First-principles data

Q: What does r2SCAN+rVV10 give for the reaction O-Ge(OMe)3* + Se(SiMe3)2 → O-Ge(OMe)2(Se(SiMe3))* + SiMe3(OMe) (ligand swap with a co-reactant; following O-H* + Ge(OMe)4 → O-Ge(OMe)3* + MeOH; the grafted Ge is bonded to one O of the surface) on (101) surface of α-cristobalite SiO2 with 4.9 Q³ silanols per nm² (1.63 nm² cell) (remark: charges from the smooth valence density)?
A: The Bader charge on the reacting Ge atom in the transition state is 2.23 e, the Bader charge on the reacting O atom in the transition state is -1.27 e, the Bader charge on the reacting Se atom in the transition state is -0.93 e and the Bader charge on the reacting Si atom in the transition state is 2.71 e.